* Al₂CoRh [P4/mmm, no. 123], Zn incorporated on the Co sublattice, 12.5% Zn: GGA-PBE electronic DOS in a window of about ±0.4 eV centered on the Fermi energy 0.389 states/eV per atom, spin polarization near EF 5.19 %, net spin magnetic moment per cell 1.033 μB, largest single-site spin moment (m_max) 0.366 μB
* C₃NbTaV [P3m1, no. 156], neutral Ta antisite on the Nb site, 24-atom cell: r²SCAN electronic DOS in a window of about ±0.4 eV centered on the Fermi energy 0.379 states/eV per atom
* iridium, substitutional Fe, 1 in 27: WC electronic DOS in a window of about ±0.4 eV centered on the Fermi energy 0.949 states/eV per atom, spin polarization near EF 4.41 %, net spin magnetic moment per cell 1.643 μB, largest single-site spin moment (m_max) 2.327 μB
* Hf3ZrNb2N6 [P3m1], O substituting for N (site 2 of 6), 1 in 18: GGA-PBEsol electronic DOS in a window of about ±0.4 eV centered on the Fermi energy 0.341 states/eV per atom
* AsFPSb₂ [C2/m, no. 12]: revPBE+D3(BJ) electronic DOS in a window of about ±0.4 eV centered on the Fermi energy 0.180 states/eV per atom
* PtPdTe2Se2 [P3m1], neutral Pd interstitial, 36-atom cell: vdW-DF2 electronic DOS in a window of about ±0.4 eV centered on the Fermi energy 0.395 states/eV per atom
* BiSb₃ [Fm-3m, no. 225]: GGA-PBE (remark: doubtful) electronic DOS in a window of about ±0.4 eV centered on the Fermi energy 0.614 states/eV per atom
* HgMg₂O₄Zn [P4/mmm, no. 123], neutral Mg-site vacancy, 32-atom cell: r²SCAN electronic DOS in a window of about ±0.4 eV centered on the Fermi energy 0.122 states/eV per atom
* tantalum disulfide, As incorporated on the S sublattice in a sheet, under +1% of biaxial strain in its plane, 1 in 24: GGA-PBE (remark: doubtful) electronic DOS in a window of about ±0.4 eV centered on the Fermi energy 0.603 states/eV per atom
* W6Mo [P-1]: SCAN electronic DOS in a window of about ±0.4 eV centered on the Fermi energy 0.468 states/eV per atom
* Ag₅Mg₂ [Immm, no. 71]: GGA-PBEsol electronic DOS in a window of about ±0.4 eV centered on the Fermi energy 0.279 states/eV per atom
* Ta5Ge3 [Fmmm], neutral Ta vacancy (11-fold site), 32-atom cell: GGA-PBEsol electronic DOS in a window of about ±0.4 eV centered on the Fermi energy 0.361 states/eV per atom
* HfN₆Ti₅ [C2/m, no. 12], neutral H interstitial defect, 24-atom cell: vdW-DF-C09 electronic DOS in a window of about ±0.4 eV centered on the Fermi energy 0.377 states/eV per atom
* germanium carbide [C2, no. 5]: optB88-vdW electronic DOS in a window of about ±0.4 eV centered on the Fermi energy 0.284 states/eV per atom
* perovskite-type BLaRh₃, P incorporated on the B sublattice, 1 in 8: r²SCAN (remark: doubtful) electronic DOS in a window of about ±0.4 eV centered on the Fermi energy 0.447 states/eV per atom
* MnP-type palladium monosilicide, Ga incorporated on the Si sublattice, 6.25% Ga: GGA-PBEsol electronic DOS in a window of about ±0.4 eV centered on the Fermi energy 0.269 states/eV per atom